Calculations on the recoil ejection of Cu from the surface of clean Cu(111) surface after addition of 1.5 O/nm² (Cu launched straight out along the surface normal, E$_{recoil}$ = 6.243 eV, 9×Cu-Cu + 1×Cu-O bonds, 1.09 Å under the highest atom, A = 0.66 nm², T = 0 K, one run) with r2SCAN molecular dynamics yield a magnetic moment within the Cu's atomic spheres (at 114.45 fs) of 0.00 μB and a magnetic moment within the Cu's atomic spheres (at 156.45 fs) of 0.26 μB.